Formula & Space group & Case & experiment & Theory & Result \\
\hline
perovskite YbKF$_{3}$ & - & - & - & r2SCAN & electron band mass 0.53 m_0 \\
silver thioaluminate (AgAlS$_{2}$) & R$\bar{3}$m & - & AgAlS2 (chalcopyrite, I-42d): band gap = 3.13 eV & HSE06 & calculated energy band gap 2.7 eV \\
CaN$_{6}$ & Fddd & (100) biaxial strain, ε = -2.4% & - & r2SCAN & electron band mass 0.84 m_0 \\
SrGe$_{2}$P$_{2}$ & R$\bar{3}$m & +1.5% uniaxial strain parallel to [0001] & - & r2SCAN & DOS near E$_{F}$ (about ±0.2 eV) 0.048 states/eV per atom \\